We ran HSE06 ΔSCF on r²SCAN geometries on an In atom (with a share of the trapped electrons; neighbours O at 2.09, 2.31, 2.35 and 2.45 Å; nearest metal Ga at 2.82 Å; 1.87 Å from the defect) at an O vacancy (charge 0; the missing O was bonded to 1 In and 2 Ga; nearest metals Ga at 1.7 Å, In at 1.9 Å, Ga at 2.4 Å, In at 3.3 Å and Ga at 3.4 Å) in a-InGaZnO$_{4}$ (cooling rate 3 K/ps) (remark: not checked against measurements; a learned potential made the glass) and found that its E$_{B}$(In 3d) − ⟨E$_{B}$(In 3d, defect-free film)⟩ is -0.02 eV.